Within r2SCAN meta-GGA, LiCr$_{2}$F$_{6}$ (C2/c) is found to have an atomic volume of 11.0 A^3/atom.